r²SCAN+rVV10 gives the band of the O-H stretch of weakly hydrogen-bonded OH bonded to Si (one mode per cell) at the reacting site after the step Ga-O-H* + HfCl4 → Ga-O-HfCl3* + HCl (earlier: GaMe3 binds at O-H and loses Me as CH4, then H2O replaces the grafted group's Me with OH, releasing CH4 (twice)) on low-cristobalite SiO2(101) (single-silanol coverage: 4.9 nm⁻²) (cell area 1.6 nm²) (remark: the product may have lower forms) an average length of the stretching bonds of 0.966 Å, a Cartesian spring constant between the bonded atoms along the internuclear axis of 48.2 eV/Å² and a length of the H···O hydrogen bond of 2.45 Å.